DFT results

With r2SCAN, we obtain for interstitial lithium complexed with a gold substitutional in silicon (Si) (net spin 3 μB at charge +1 and 2 μB at charge 0) (remark: the spin is unsure; a lower electronic state was found; such barriers missed their lab check, and real ones can be far lower) a nonradiative electron capture barrier in the Marcus approximation, charge state +1 before capture of 1.33 eV and a Marcus barrier for hole capture in charge state 0 of 0.00 eV.